Calculated properties

Crystal; Symmetry; System; Method; Remark; Result
hydroxylated bixbyite In₂O₃(111) with 3.4 OH per nm² in bridging sites; -; etch step *In + *OH + HF(g) + HF(g) → *In-F + HF(g) + H2O(g) (HF turning OH into H2O, with a second HF as the proton's relay), 1.78 nm² cell; r2SCAN+rVV10; "the saddle covers only a later part of the step; the saddle may be that of another motion"; "zero-point correction to the activation barrier (from the start of the path) -0.03 eV; zero-point correction to the transition-state energy (relative to the separated reactants) 0.18 eV"
amorphous InGaZnO₄ surface model (OH coverage = 6.9 nm⁻²); -; band of the Ga-O stretch of OH bonded to Ga (2 modes per cell) at the reacting site after the step O-HfCl3* + H2O → O-HfCl2(OH)* + HCl (earlier: HfCl4 binds at O-H and loses Cl as HCl), 1.2 nm² cell; r2SCAN+rVV10; "not checked against measurements; one small patch, and a learned potential made the glass; other bonds also changed, which the equation doesn't show; the product may have lower forms"; infrared intensity (per cell, field normal to the surface) 18 km/mol
antipolar orthorhombic (Pbca) ZrO₂ doped with 12.5 cat.% Al, charge-compensated by oxygen vacancies on 3.12% of the O sites; -; clamped to the polar phase's (001) plane at +2% biaxial strain, in its own lowest orientation, one quasi-random Zr28Al4O62 cell; r2SCAN+rVV10; not checked against measurements; energy relative to the monoclinic film 87.3 meV per formula unit
magnesium oxide MgO; -; Cr substitutional on Mg, charge +2, spin 1, about C2h symmetry, nucleus: O with 1 Cr at 1.98 Å and 5 Mg at 2.12 to 2.27 Å, 1.98 Å from the atom with the most spin, mean of 2 alike; DFT-HSE06; -; "principal ¹⁷O hyperfine value (smallest in size) -2.52 MHz; principal ¹⁷O hyperfine value (middle in size) -2.72 MHz; principal ¹⁷O hyperfine value (largest in size) 5.75 MHz; core-polarization part of the isotropic ¹⁷O hyperfine coupling 1.34 MHz"
amorphous indium-gallium oxide (3:1 In:Ga); -; "O atom (bonded to 2 In and 1 Ga; 3.34 Å from the defect) at an O vacancy (charge +2; the missing O was bonded to 2 In and 1 Ga; nearest metals Ga at 2.1 Å, In at 2.5 Å, In at 2.7 Å, In at 3.1 Å and In at 3.2 Å)"; DFT-r2SCAN; "not checked against measurements; a learned potential made the glass; without the cell's charged background, about 0.2 eV higher per unit of positive charge; with the core hole its sign may differ"; "initial-state O 1s binding-energy shift (relative to its element's mean in the defect-free film) 0.36 eV; initial-state O 1s binding-energy shift (relative to the same atom without the defect) 0.36 eV"
clean (10-10)-oriented GaN surface; -; "reaction SiH4(g) → SiH3* + H* (dissociative adsorption; SiH3 goes to the N atom and H to the Ga atom) at two top atoms that face each other across a trough (bare Ga and bare N), 1.32 nm² cell"; r2SCAN+rVV10; "this method missed its lab check on barriers; no saddle was found; the barrier from the intact adsorbed state is unknown"; activation barrier (from the start of the path) 0.00 eV
clean (10-10) surface of AlN; -; "O atom (in C12H10Co2O6; bonded to C; 4.1 Å above the adsorbate-free surface's top heavy atom) of reacted dicobalt hexacarbonyl tert-butylacetylene (rearranged), coverage 0.59 per nm²"; r2SCAN on r2SCAN+rVV10 geometries; other products may be lower; Bader charge of O (ground state) -1.14 e
luzonite Ga3AlAs4; P-43m; Pt on Al's site, an ordered alloy, in the growth that favours it most, with chemical potentials relative to the elements of -1.24 eV for Pt and -0.98 eV for Al; r2SCAN with HSE06 band edges; "a lower state may be missing; not checked against measurements"; "formation energy with Fermi level at valence band top (charge 0) 2.63 eV; formation energy with Fermi level at valence band top (charge -1) 3.48 eV; formation energy with Fermi level in mid gap 2.63 eV"
interstitial H near the interface of orthorhombic HfO2(100) on amorphous SiO2; -; 1.8 Å into the amorphous SiO2 from interface 1, bonded to 1 O at charge +1, bonded to 1 Si at charge -1; DFT-r2SCAN; "one site in one model; the H stays a proton, with its electrons on the stack's own atoms; the same calculation in HSE06 missed its lab check"; effective correlation energy U (charge 0) -2.92 eV
interstitial Ni atom in hydrogenated amorphous silicon containing 10 at.% hydrogen; -; charge -1, Fermi level at mid-gap, mean over cells' lowest sites; HSE06 on r2SCAN geometries; "not checked against measurements; a learned potential made the glass; an electronic state is unsure; the glass settled further in some cells"; solution energy (against a free Ni atom) -3.36 eV
the reaction CH3Cl* → CH3* + Cl* on Al/Ru-terminated RuAl(110); -; -; r2SCAN+rVV10//rev-vdW-DF2; "not checked against measurements; the slab's lower magnetic state isn't used"; reaction energy (each species adsorbed separately) -1.52 eV
the gas-phase abstraction Al(CH3CH(CH3)O)(CH3)2 + NH2 → Al(CH3CH(CH2)O)(CH3)2 + NH3; -; -; transition-state theory with Eckart tunneling on PW6B95-D3(BJ)//ωB97X-D3(BJ); overstated, as the saddle lies below the reactants; "log10 of the rate constant in cm³ molecule⁻¹ s⁻¹ (100 °C, high-pressure limit) -9.2; log10 of the rate constant in cm³ molecule⁻¹ s⁻¹ (200 °C, high-pressure limit) -9.3; log10 of the rate constant in cm³ molecule⁻¹ s⁻¹ (300 °C, high-pressure limit) -9.7; log10 of the rate constant in cm³ molecule⁻¹ s⁻¹ (400 °C, high-pressure limit) -10.3"
cation–anion codoped Pca2₁ ZrO₂ (La on 3.12% of cation sites, H on 1.56% of anion sites); -; stress-free, one quasi-random Zr31LaO63H cell; r2SCAN+rVV10; -; "effective coordination number of H 2.8; mean bond length of H 2.107 Å"
bare Al(111); -; "band of the symmetric C-H stretch of CH3 bonded to N (mixed with the antisymmetric C-H stretch of CH3 bonded to N; 8 modes per cell) at the reacting site after the step Hf(NMe2)4 → Hf(NMe2)3* + NMe2*, 1.1 nm² cell"; r2SCAN+rVV10; "not checked against measurements; the product may have lower forms"; infrared intensity (per cell, field normal to the surface) 130 km/mol
HfSiO₄/Si(001) interface with a nearby oxygen vacancy; -; 5.6 Å into the amorphous HfSiO4 from interface 1, the upper (001) face of Si against HfSiO4, at a site bonded to 1 Hf + 1 Si; DFT-HSE06; one site in one model; "net spin moment (charge state +2) 0.00 μB; shortest distance across the vacancy, Si-Hf (charge state +2) 4.75 Å"
gaseous MoO2(NH2); -; name: amidodioxomolybdenum; G0W0@ωB97X-D3(BJ)//ωB97X-D3(BJ); not checked against measurements; "binding energy of occupied level 1 (counted from the highest, with levels of like energy grouped) 8.9 eV; binding energy of occupied level 2 (counted from the highest, with levels of like energy grouped) 11.1 eV; binding energy of occupied level 3 (counted from the highest, with levels of like energy grouped) 11.2 eV; binding energy of occupied level 4 (counted from the highest, with levels of like energy grouped) 11.8 eV; binding energy of occupied level 5 (counted from the highest, with levels of like energy grouped) 12.1 eV; binding energy of occupied level 6 (counted from the highest, with levels of like energy grouped) 12.7 eV"
excess Mg atom in non-crystalline Nb₂O₅; -; charge +2, Fermi level at mid-gap, mean over cells' lowest sites; DFT-r2SCAN; "not checked against measurements; a learned potential made the glass; the glass settled further in some cells"; "solution energy (against bulk Mg) -5.55 eV; solution energy (against a free Mg atom) -7.26 eV"
(110) surface of diamond covered with hydrogen except at the reaction site; -; reaction H(g) + CH3* → CH2* + H2(g) (abstraction by a radical) at a surface C atom, a neighbouring C bears H, 1.07 nm² cell; r2SCAN+rVV10; -; "H-H distance at the transition state (a bond that the reaction forms) 0.98 Å; C-H distance at the transition state (a bond that the reaction breaks) 1.31 Å; lower bound on the transition state's imaginary frequency 1125 cm-1"
clean 4H-SiC (11-20); -; "S atom (in SH; bonded to H, and to Si of the surface) of reacted H2S (split into SH (on Si) and H (on C)), coverage 0.93 per nm²"; HSE06 ΔSCF on r2SCAN+rVV10 geometries; "not checked against measurements; other products may be lower"; core-level S 2p3/2 binding-energy shift (relative to S bonded to 2 H in gaseous H2S) -3.09 eV
aqueous conversion of [La(C4H3O6)(H2O)6] (tricapped trigonal prismatic, singlet, ligand bound by 1 alcohol O, 1 alcohol OH and 1 carboxyl O, protonated at coordinated alcohol O) to [La(C4H3O6)(H2O)4] (capped trigonal prismatic, singlet, ligand bound by 1 alcohol O, 1 alcohol OH and 1 carboxyl O, protonated at coordinated alcohol O); -; "balanced by liquid water; ligand, in any protonation state: L-tartrate"; r2SCAN-D4/SMD//B3LYP-D4 with no outer waters; not checked against measurements; standard Gibbs energy change at 25 °C 5.1 kJ/mol
reaction TiCpCl3* → TiCl3* + (Cp)* on Al-terminated Al3Ti(110) precovered with 7.1 CH3 per nm²; -; 1.4 nm² cell; RPBE//rev-vdW-DF2; "the layer has a lower arrangement that the search missed; the program warned about an electronic state; the layer rearranges into a lower form than its reference; the search may have missed a lower arrangement of the layer; the layer is metastable; only an estimate, as no saddle converged"; energy of the transition state relative to the gas-phase reactant 5.31 eV
amorphous In-Ga-Zn oxide (In:Ga:Zn = 1:3:6); -; "O atom (bonded to 1 In, 1 Ga and 1 Zn; 2.66 Å from the defect) at an O vacancy holding one H (charge -1; as H on metal; the missing O was bonded to 1 Ga and 3 Zn; nearest metals Zn at 1.5 Å, Ga at 1.7 Å, Zn at 2.0 Å, Zn at 2.3 Å and Ga at 3.4 Å)"; DFT-r2SCAN; "not checked against measurements; a learned potential made the glass; metals trap two of the electrons, and in HSE06 such forms are almost never as stable as charge +1; without the cell's charged background, about 0.2 eV higher per unit of positive charge; with the core hole its sign may differ"; "initial-state O 1s binding-energy shift (relative to its element's mean in the defect-free film) -0.34 eV; initial-state O 1s binding-energy shift (relative to the same atom without the defect) -0.10 eV"
dissociation of adsorbed Al(CH₃CH(CH₂)CH₃)2(Cp) into Al(CH₃CH(CH₂)CH₃)2 and Cp, both adsorbed, on Al-terminated NiAl(100); -; -; r2SCAN+rVV10//rev-vdW-DF2; "the same calculation in rev-vdW-DF2 missed its lab check; a bond is so stretched that an adsorbate may be little more than its pieces; an adsorbate's ring lies on the surface, and has nearly left its metal; the barrier may be far too high, as the path may not begin at the reactant's lowest pose; the path may not begin at the reactant's pose"; activation barrier from the adsorbed reactant 1.36 eV
rhombohedral LaAlO3; R-3c; Fe on Al's site, net spin 3 μB at charge +2 and 2 μB at charge +1; HISS; the spin is unsure; "mass-weighted displacement ΔQ between the charge states (+2/+1) 1.52 amu^½ Å; largest displacement of an atom between the charge states (+2/+1) 0.06 Å"
otherwise clean AlAs(110); -; "reaction H2(g) + Cl* → H* + HCl(g) (exchange with a surface group; the molecule's H atom bonds to the surface group's Cl atom, and the rest of the molecule stays on the surface) at a surface Al atom, a neighbouring As bears H, 1.36 nm² cell"; ωB97M-V//r2SCAN+rVV10; not checked against measurements; "adsorption energy before reaction (negative if bound) -0.19 eV; reaction energy (from the separated reactants to the separated products) 1.55 eV"
amorphous indium-gallium oxide (2:1 In:Ga); -; "O atom (bonded to 2 In and 1 Ga; 3.06 Å from the defect) at an O vacancy (charge 0; the missing O was bonded to 2 In and 1 Ga; nearest metals In at 1.6 Å, Ga at 1.7 Å, In at 2.6 Å, In at 3.3 Å and In at 3.6 Å)"; HSE06 on r2SCAN geometries; "such values missed their lab check; a learned potential made the glass"; quadrupole coupling C_Q of ¹⁷O 5.01 MHz
clean (111) surface of iridium; -; "band of the antisymmetric N-C stretch of CH3 bonded to N (mixed with the rock of CH3 bonded to N; the higher in wavenumber of 2 such; one mode per cell) at the reacting site before the step NMe2* + H* → HNMe2 (earlier: HNMe2 dissociates at a bond to H), 1.0 nm² cell"; r2SCAN+rVV10; not checked against measurements; infrared intensity (per cell, field normal to the surface) 0.0 km/mol
Mn at the coincidence interface of Ir(111) with O-terminated α-quartz SiO2(0001); -; one solute atom per 0.83 nm², matched at 13:4 surface cells, rotated by 13.9°, SiO2 strained by -0.4% and -0.4%; DFT-r2SCAN; "this method missed its lab check; an idealized interface, with no sites tried inside the SiO2; the partner has distorted; the fracture surfaces are metastable; the bare oxygen-rich face may have a lower form"; "Rice-Wang change in the work of separation per solute atom (negative if embrittling) (solute on the Ir fracture surface) 1.40 eV; change in the work of separation per area (solute on the Ir fracture surface) 0.27 J/m²"
α-quartz SiO2; P3221; As on Si's site next to Ga on Si's site, charge +1, spin 1/2, about C1 symmetry, nucleus: Ga with 4 O at 1.75 to 1.94 Å, part of the defect, 1.94 Å from the atom with the most spin; r2SCAN on HSE06 geometries; "HSE06, which gave the structure, may spread the hole too far; the sign means little, as η is near 1"; quadrupole coupling eQVzz/h of ⁶⁹Ga -44.7 MHz
hexagonal La₂O₃; P-3m1, no. 164; vacancy–F defect pair (Vac_O–F_O), charge -2, spin 3/2, on the O site with 6 La at a mean 2.73 Å and the O site with 4 La at a mean 2.39 Å, about Cs symmetry, nucleus: F with 6 La at 2.64 to 2.96 Å and 1 O at 2.97 Å, part of the defect, 2.91 Å from the atom with the most spin; PBEsol on HSE06 geometries; the ground state is unsure; net spin on the atom (in its Voronoi cell) 0.064 electrons
cadmium telluride CdTe; -; Na–Cl defect pair (Na_Cd–Cl_Te), charge 0, atom: Na with 1 Cl at 2.69 Å and 3 Te at 3.03 to 3.04 Å, part of the defect; HSE06 ΔSCF on r2SCAN geometries; such values missed their lab check, which had only other elements; core-level Na 1s binding-energy shift (relative to Na on Cd's site at charge -1) 1.13 eV
free-standing (010) slab of nonpolar orthorhombic (Pbcn) ZrO₂ with 6 cation layers; -; indexed on a 5.0 × 5.6 × 5.2 Å cell, with 1 H2O taken up on each face per 26 Å² cell; PBEsol on r2SCAN+rVV10 geometries; "not checked against measurements; the Pbcn crystal isn't quite a minimum; it may have no barrier to the lower form; sensitive to the arrangement of H; only metastable"; magnitude of the difference between its faces' vacuum levels 0.01 eV